DFT results

When the band of the Si-O stretch of OH bonded to Hf and Si (one mode per cell) at the reacting site before the step O-Hf(OMe)3* + H2O → O-Hf(OH)(OMe)2* + MeOH (earlier: Hf(OMe)4 monomer binds at O-H and loses OMe as MeOH) on SiO$_{2}$(101) (α-cristobalite, 4.9 single silanols/nm²) (1.6 nm² cell) is calculated with r²SCAN+rVV10, the average bond length for the stretching mode is 1.665 angstrom and the Cartesian force constant of the bonded pair projected onto the bond axis is 20.3 eV/Å².